Computed values

Compound; Space group; System; Theory; Remark; Result
non-crystalline In–Ga–Zn oxide with [In]:[Ga]:[Zn] = 2:1:3; -; "Ga atom (bonded to 4 O; 3.16 Å from the defect) at interstitial H (charge -1; as H on metal; nearest metals Zn at 1.6 Å, Zn at 1.9 Å, Zn at 2.8 Å, Zn at 3.0 Å and In at 3.1 Å)"; HSE06 on r2SCAN geometries; "such values missed their lab check; a learned potential made the glass; the structure isn't a minimum in HSE06; usually not the lowest form at this charge; the sign means little, as η is near 1"; ⁷¹Ga quadrupole coupling C_Q (eQV_zz/h) 6.7 MHz
monoclinic HfO2; P21/c; interstitial H, charge 0, spin 1/2, about C1 symmetry, nucleus: Hf with 7 O at 2.05 to 2.26 Å and 1 H at 2.13 Å, 2.13 Å from the atom with the most spin; DD-PBE0 on HSE06 geometries; this charge is never the stable one; N↑ − N↓ in the atom's Voronoi cell 0.049 electrons
gas-phase dissociative ionization e⁻ + WF6(SMe2) → WF5(SMe2) + F⁺ + 2 e⁻; -; -; PBE0-D3(BJ)//ωB97X-D3(BJ); not checked against measurements; 0 K thermochemical limit for the reaction 21.26 eV
adsorbate-free Co(0001); -; "surface Co atom (bonded to 9 Co, and to S of the adsorbate; level with the adsorbate-free surface's top heavy atom) beside reacted thiophene (rearranged), adsorbed at a surface density of 1.19 × 10¹⁴ per cm²"; RPBE ΔSCF on r2SCAN+rVV10 geometries; "its lab check passed, but had no case like this; other products may be lower; about the mean of a spin-split line"; Co 2p3/2 CLS relative to the substrate component -0.05 eV
Pd3YS4; Pm-3n, cubic; after r2SCAN structural relaxation; LAK + Boltzmann transport with a constant mean free path; "the same calculation in r2SCAN missed its lab check; the mean Hall coefficient's sign depends on the scattering that is assumed"; ordinary low-field Hall coefficient R_H at 295 K (negative for electrons) 1.23 ×10⁻¹⁰ m³/C
Ru; P63/mmc, hexagonal; dissolved Al; optB86b-vdW on r2SCAN geometries; the same calculation in r2SCAN missed its lab check on differences between solutes; equilibrium activation energy for diffusion by the vacancy mechanism, relative to its most stable site 4.75 eV
gaseous RhF(NH2); -; name: amidofluororhodium; ωB97M-V without VV10//ωB97X-D3(BJ); a ground state's spin is unsure; permanent dipole moment 3.73 D
In2O3 in the amorphous phase; -; In atom (bonded to 6 O at 2.07 to 2.27 Å), quenched sample no. 3, free of defects; HSE06 on r2SCAN geometries; "such values missed their lab check, which had only other elements; a learned potential made the glass"; ¹¹⁵In NMR quadrupolar coupling parameter C_Q -157 MHz
amorphous Si3N4 surface with 4.3 NH2 nm⁻² and 4.3 NH nm⁻²; -; "reaction [C2H3O2]* + Ti(NMe2)4 → NMe2* + [C2H3O2]Ti(NMe2)3 (Ti(NMe2)4 = tetrakis(dimethylamido)titanium) at a full inhibitor layer of acetic acid (bound by AcOH + NH2* → C2H3O2* + NH3; 4.3 per nm²), surface cell area 1.16 nm², p = 10 Pa"; transition-state theory on rev-vdW-DF2//r2SCAN+rVV10; "not checked against measurements; its edge-sharing tetrahedra may be unusually reactive; one patch of a glass that a learned potential made; the slab has a lower form; with estimated vibrations"; log10[k(250 °C)/s⁻¹] for the adsorbed precursor state reacting -19.1
rock-salt MgO; -; Be on the Mg site (Be_Mg), neutral, Be relaxed off-center, defect concentration 1 × 10²⁰ cm⁻³; HSE06 (partly with r2SCAN force constants) + T-matrix and Boltzmann transport; the same calculation in r2SCAN missed its lab check; "lattice thermal conductivity at 300 K with defect scattering from the mass difference only 52.3 W m-1 K-1; κ_lat at 300 K with the defect modeled as a pure force-constant perturbation 44.3 W m-1 K-1"
gaseous Rh(NH2)2⁻; -; triplet, anion of: diamidorhodium; r2SCAN-D4//ωB97X-D3(BJ); "the singlet is spin-contaminated, so the true gap may differ much; a ground state's spin is unsure"; ΔE_elec(singlet − triplet) -0.02 eV
PtCaSi; P213, cubic; after r2SCAN structural relaxation; PBEsol + Boltzmann transport with a constant relaxation time; the same calculation in r2SCAN missed its lab check on Hall coefficients for a constant mean free path; ordinary low-field Hall coefficient R_H at 295 K (negative for electrons) 11.6 ×10⁻¹⁰ m³/C
dissociative ionization of gas-phase SiHClI by electron impact to give SiHCl⁺ + I + 2e⁻; -; -; PBE0-D3(BJ)//ωB97X-D3(BJ); not checked against measurements; 0 K thermochemical limit for the reaction 11.15 eV
amorphous indium zinc oxide with an atomic In:Zn ratio of 1:3; -; "O atom (bonded to 4 Zn; 3.94 Å from the defect) at interstitial H (charge +1; as a hydroxyl; nearest metals Zn at 2.4 Å, Zn at 2.5 Å, Zn at 2.5 Å, Zn at 2.5 Å and In at 2.6 Å)"; LAK on r2SCAN geometries; "such values missed their lab check; a learned potential made the glass"; C_Q (e²qQ/h) of ¹⁷O -2.03 MHz
Si-I; -; O-In pair (O_i–In_Si), charge 0, spin 1/2, about Cs symmetry, nucleus: Si with 1 O at 1.62 Å, 2 Si at 2.30 Å and 1 In at 2.65 Å, with the most spin; PBEsol on HSE06 geometries; -; N↑ − N↓ in the atom's Voronoi cell 0.187 electrons
dissociative electron capture by gaseous BF(NH3) to give B(NH3) + F⁻; -; -; PBE0-D3(BJ)//ωB97X-D3(BJ); not checked against measurements; 0 K thermochemical limit for the reaction 3.79 eV